First-principles data

Within r²SCAN+D3(BJ), 2H-SnS$_{2}$ is found to have a calculated band gap E$_{g}$ of 1.54 eV. Experiment gives it a band gap of 2.1 eV (n-type).

Within SevenNet-l3i5 (machine-learned potential), Fe$_{2}$Pd$_{3}$Pt$_{3}$ (No. 42) is found to have a G$_{Hill}$ of 47.68 GPa, an isotropic Young's modulus in the Voigt–Reuss–Hill (VRH) scheme of 133.3 GPa, a frequency of the highest optical mode at Γ in the computed cell of 220.7 1/cm and a mixing enthalpy with respect to Pmmm FePd$_{3}$ and Pmmm FePt$_{3}$ of -16.79 meV/atom.

the Si(001) surface (No. 12) (H-capped slab of thickness 11.1 Å) was studied in DFT-PBE, where its centre-to-centre vertical distance between the film's highest and lowest atoms other than hydrogen equals 10.29 Å and its minimum interatomic distance excluding H atoms equals 2.326 Å.

PdSe (No. 194) was studied in PW91 (remark: doubtful: it includes the strain energy of another functional's geometry), where its enthalpy of formation equals -0.23 eV atom⁻¹.

Within DFT-r2SCAN, YSbO$_{4}$ (No. 13) (remark: doubtful: it includes the strain energy of another functional's geometry) is found to have an enthalpy of formation of -2.67 eV atom⁻¹.

Within HSEsol, a magnesium atom occupying a zinc lattice site in zincite (ZnO) (with 5.56% magnesium) is found to have a calculated widest gap in the density of states around E$_{F}$ of 2.439 eV and a calculated energy gap between occupied and unoccupied states of 2.439 eV. As measured, undoped ZnO (wurtzite, P63mc) has a band gap of 3.37 eV (bulk).

the YScN$_{2}$(010) surface (No. 12) (8.3 Å thick film) was studied in DFT-PBE (remark: doubtful: it includes the strain energy of another functional's geometry), where its surface energy equals 2.46 J/m^2.

A neutral silicon-on-germanium antisite in ordered Ge$_{0.25}$Si$_{0.75}$ (No. 25) (Si-rich limit, 32-atom supercell under +1% (100) biaxial strain ({110} of the parent cubic lattice)) was studied in rev-vdW-DF2 (remark: doubtful: it includes the strain energy of another functional's geometry), where its formation energy equals 0.00 eV.

the rock-salt CdO(001) surface (18.8 Å thick film) was studied in DFT (LDA), where its surface energy equals 0.85 J/m^2. Measurements on CdO (Fm-3m) find a mean surface energy of 0.5 J/m² (rough surface enthalpy from heat of dissolution of powder, heat of solution calorimetry).

Within optB88-vdW, a sheet of Hf3VSe8 (C2/m) (2 layers) (remark: doubtful) is found to have a calculated band gap E$_{g}$ of 0.00 eV.

The neutral selenium vacancy in a sheet of WSeTe (36-atom supercell) was studied in DFT-PBEsol (remark: doubtful), where its CBM depth below vacuum equals 4.18 eV.

Within DFT-PBE, ZrW$_{3}$O$_{8}$ (No. 1) is found to have a D$_{calc}$ of 9.875 g/cc, an average nearest-neighbor distance ⟨d$_{NN}$⟩ of 2.042 Å, an a of 4.814 Å, a b-axis lattice constant of 5.002 Å, a unit cell dimension c of 5.544 Å and an average bond length from Zr to its 7 closest atoms of 2.161 Å.

Within DFT-PBEsol, the neutral phosphorus vacancy (site 1 of 5) in GaB$_{4}$P$_{5}$ (No. 8) (30-atom supercell) (remark: doubtful: the moment doesn't fit the electron count, so bands are partly filled on this k-mesh) is found to have a calculated widest gap in the density of states around E$_{F}$ of 0.248 eV and a calculated energy gap between occupied and unoccupied states of 0.000 eV.

A sheet of HfSnSe4 (C2/m) (1 layer) was studied in PBE+D3(BJ), where its cleaving energy equals 0.37 J/m^2.

Within DFT-r2SCAN, the ordered AlP$_{0.5}$As$_{0.5}$(11-20) surface (No. 160) (17.7 Å thick film) is found to have a CBM depth below vacuum of 4.45 eV.

Within DFT-PBE, MoSiC$_{2}$ (No. 156) is found to have a DOS near E$_{F}$ (about ±0.4 eV) of 0.414 states/eV per atom.

Within PBE0, a bismuth atom occupying a magnesium lattice site in ordered Mg$_{2}$Si$_{0.5}$Ge$_{0.5}$ (No. 123) (1 out of 16) (remark: doubtful) is found to have a cell spin magnetic moment of 0.496 μB and a largest local spin magnetic moment μ$_{spin}$ of 0.134 μB.

The neutral arsenic vacancy (next to 3 Ga and 1 In) in InGa$_{3}$As$_{2}$Sb$_{2}$ (No. 6) (32-atom supercell, referenced to the pure elements) was studied in DFT-PBE, where its formation energy equals 1.69 eV.

ordered Al$_{0.5}$Ga$_{0.5}$H$_{3}$ (No. 74) was studied in PET-OMAD-S (machine-learned potential), where its speed of sound (shear waves, polycrystal) equals 4.010 km s⁻¹ and its Debye characteristic temperature from elastic data equals 570.6 K.

Within rev-vdW-DF2, an isolated sheet of Sn$_{3}$Ge$_{5}$S$_{3}$Se$_{5}$ (No. 6) (1L) (remark: doubtful) is found to have an E$_{vac}$ − E$_{VBM}$ of 4.87 eV.

Within RPBE, Pt$_{2}$PdNiSi$_{4}$ (No. 6) (remark: doubtful: it includes the strain energy of another functional's geometry) is found to have an enthalpy of formation of -0.52 eV atom⁻¹.

A (10-10) surface slab of ZrN (thickness of about 11 Å, with substitution of the outermost N by As) was studied in DFT-PBEsol, where its DOS near E$_{F}$ (about ±0.2 eV) equals 0.497 states/eV per atom.

Within DFT-PBEsol, a (100) surface slab of VO$_{2}$ (ca. 11 Å thick) is found to have a magnetic moment per atom of 0.33 Bohr magnetons per atom.

Within HSE06+D3(BJ), the (11-20) surface of Cd2ZnS3 (P3m1) (8.1 Å film) is found to have a calculated band gap E$_{g}$ of 2.88 eV.

Within DFT-PBEsol, the N-phase NaNbO$_{3}$(11-20) surface (11.0 Å thick film) is found to have a surface energy of 0.93 J/m^2.

Within PBE+D3(BJ), the (11-20) surface of Al2B3As5 (R3m) (7.2 Å film) is found to have a CBM depth below vacuum of 4.32 eV.

Within DFT-PBE, the (110) surface of CsLiCrO4 (F-43m) (14.5 Å film) (remark: doubtful) is found to have an average nearest-neighbor distance ⟨d$_{NN}$⟩ of 1.905 Å, a slab thickness between the outermost nuclei of 13.95 Å and a minimum nearest-neighbour distance of 1.622 Å.

Within PBE+D3(BJ), ordered SnS$_{1.5}$Se$_{0.5}$ (No. 6) (remark: doubtful) is found to have a hole effective mass m$_{h}$* harmonically averaged over directions of 0.734 m₀.

the Zr$_{2}$CN(110) surface (No. 123) (13.8 Å thick film) was studied in DFT-r2SCAN, where its density of states at the Fermi energy equals 0.242 states/eV per atom.

A platinum atom occupying a copper lattice site in AuCuSb$_{2}$ (No. 164) (1 out of 9) was studied in MACE-MPA-0 (machine-learned potential), where its substitution energy E$_{sub}$ equals -0.89 eV.

Al$_{3}$Ga$_{3}$As$_{2}$P$_{4}$ (No. 8) was studied in WC (remark: doubtful), where its m$_{e}$* equals 0.34 m₀.

Sb8SeS11 (Pm) was studied in PBE0 (remark: doubtful: it includes the strain energy of another functional's geometry), where its mixing enthalpy with respect to Pnma Sb$_{2}$Se$_{3}$ and Pnma Sb$_{2}$S$_{3}$ equals 3.683 meV/atom.